Simulation summary

Formula & Symmetry & Method & Result \\
\hline
RhPdPt & Pmmn, no. 59 & r2SCAN & EFG V_zz (Pt) 1.37 ×10²¹ V/m²; asymmetry parameter of the electric field gradient at Pt 0.05 \\
Sr2Pt3ZnAl4 & P-4m2, no. 115 & r2SCAN & Zn NQCC (absolute value) 0.247 MHz; highest zero-field quadrupole resonance frequency of the Zn nuclei 0.074 MHz \\